Calculated properties

hexagonal ScZnIn(10-10) surface (P-62m, no. 189), 13.1 Å film by GGA-PBEsol => workfunction 3.97 eV
tetragonal Ca2InBi5 (I4/mmm, no. 139), neutral Bi vacancy (V(Bi)) (next to 8 Bi and 4 Ca), 32-atom cell, from the pure elements by TM (remark: doubtful: it includes the strain energy of another functional's geometry) => defect formation energy 0.76 eV